Computed values

YScRh (space group P2$_{1}$/m) by r2SCAN -> permittivity at 633 nm (ε1) -1.8, permittivity at 633 nm (ε2) 14
LaPt$_{2}$Sn (space group P6$_{3}$/mmc) by r2SCAN -> permittivity at 633 nm (ε1) -2.2, permittivity at 633 nm (ε2) 9.0
Eu$_{2}$Zn$_{2}$As$_{3}$ (space group C2/m) by r2SCAN -> permittivity at 633 nm (ε1) 12, permittivity at 633 nm (ε2) 6.1
Ag$_{4}$Se$_{2}$F (space group Cmcm) by r2SCAN -> permittivity at 633 nm (ε1) 3.3, permittivity at 633 nm (ε2) 3.1
La$_{3}$Zn$_{2}$Si$_{3}$ (space group Cmcm) by r2SCAN -> permittivity at 633 nm (ε1) 2.6, permittivity at 633 nm (ε2) 16
YNiC$_{2}$ (space group Amm2) by r2SCAN -> permittivity at 633 nm (ε1) 6.9, permittivity at 633 nm (ε2) 16
Sr3LaRh8 (space group R3m) by r2SCAN -> permittivity at 633 nm (ε1) -15, permittivity at 633 nm (ε2) 19
CaCoZnGa$_{2}$ (space group P4/mmm) by r2SCAN -> permittivity at 633 nm (ε1) 12, permittivity at 633 nm (ε2) 18
ScWCr$_{4}$ (space group F-43m) by r2SCAN -> permittivity at 633 nm (ε1) 0.17, permittivity at 633 nm (ε2) 52
SrCaGaGe (space group Amm2) by r2SCAN -> permittivity at 633 nm (ε1) 8.7, permittivity at 633 nm (ε2) 18
Co$_{2}$RhPd (space group P4/mmm) by r2SCAN -> permittivity at 633 nm (ε1) -12, permittivity at 633 nm (ε2) 26
La$_{2}$Ni$_{4}$AuGe$_{3}$ (space group P-4m2) by r2SCAN -> permittivity at 633 nm (ε1) -5.0, permittivity at 633 nm (ε2) 18